Ti6GaSi in Pm-3
functional: DFT-HSE06
remark: without LO-TO splitting
maximum zone-center phonon frequency (no LO-TO splitting): 378 cm^-1

Ba2NH in P-3m1, No. 164
functional: HISS+SOC
remark: without LO-TO splitting
maximum zone-center phonon frequency (no LO-TO splitting): 716 cm^-1

La2Pt2Al in Immm, No. 71
functional: DFT-HSE06
remark: without LO-TO splitting
maximum zone-center phonon frequency (no LO-TO splitting): 271 cm^-1

beta-SeO2, biaxial ε_∥ = +1.6%, (001) plane
functional: rVV10
remark: without LO-TO splitting
maximum zone-center phonon frequency (no LO-TO splitting): 858 cm^-1

TiAlSi in P3212, No. 153
functional: N12
remark: without LO-TO splitting
maximum zone-center phonon frequency (no LO-TO splitting): 382 cm^-1

MgCdPbZnSe4 in I-4, No. 82
functional: DFT-r2SCAN
remark: without LO-TO splitting
maximum zone-center phonon frequency (no LO-TO splitting): 266 cm^-1

KLiPdF6 in P312, No. 149, keeping the RbLiPdF6 lattice
functional: DFT-PBEsol
remark: without LO-TO splitting
maximum zone-center phonon frequency (no LO-TO splitting): 593 cm^-1

RbTl2TaO4 in Cm, No. 8
functional: DFT-HSE06
remark: without LO-TO splitting
maximum zone-center phonon frequency (no LO-TO splitting): 861 cm^-1

RbK2P in Fm-3m, No. 225
functional: DFT-PBEsol
remark: without LO-TO splitting
maximum zone-center phonon frequency (no LO-TO splitting): 133 cm^-1

InGaAlAs3 in Cc, No. 9
functional: DFT-PBEsol
remark: without LO-TO splitting
maximum zone-center phonon frequency (no LO-TO splitting): 351 cm^-1

CdB2PbO6 in R-3, No. 148, biaxial ε_∥ = +1.2%, (10-10) plane
functional: DFT-r2SCAN
remark: without LO-TO splitting
maximum zone-center phonon frequency (no LO-TO splitting): 1219 cm^-1

Sc4InAl3N8 in R3m, No. 160
functional: DFT-r2SCAN
remark: without LO-TO splitting
maximum zone-center phonon frequency (no LO-TO splitting): 742 cm^-1